Simulation summary

NiPtTaO6 (P42nm) | r2SCAN+U | ρλ along the worst axis 83.2 ×10⁻¹⁶ Ω m² | degree of spin polarization of the current -65 %
Mg2Rh3Sb (P-3m1) | r2SCAN | ρλ along the worst axis 19.3 ×10⁻¹⁶ Ω m²
SrAg3S3 (R-3) | r2SCAN | ρλ along the worst axis 66.7 ×10⁻¹⁶ Ω m²
V3CrIr4 (Cmmm) | r2SCAN | ρλ along the worst axis 13.8 ×10⁻¹⁶ Ω m² | degree of spin polarization of the current 6 %
Ca8InGa2 (C2/m) | r2SCAN | ρλ along the worst axis 147 ×10⁻¹⁶ Ω m² | degree of spin polarization of the current 53 %
LiCaGe (Pnma) | r2SCAN | ρλ along the worst axis 37.1 ×10⁻¹⁶ Ω m²
SrCuAs2 (P4/nmm) | r2SCAN | ρλ along the worst axis 134 ×10⁻¹⁶ Ω m²
CuCoAlSe4 (P4122) | r2SCAN | ρλ along the worst axis 35.9 ×10⁻¹⁶ Ω m²
Pt2TiAl (I4/mmm) | r2SCAN | ρλ along the worst axis 28.9 ×10⁻¹⁶ Ω m²
YAu4Bi (P6/mmm) | r2SCAN | ρλ along the worst axis 15.0 ×10⁻¹⁶ Ω m²
HfMn4Ni15 (P4/mmm) | r2SCAN | ρλ along the worst axis 25.9 ×10⁻¹⁶ Ω m² | degree of spin polarization of the current 29 %
ScZr2Ag (Pmma) | r2SCAN | ρλ along the worst axis 26.2 ×10⁻¹⁶ Ω m²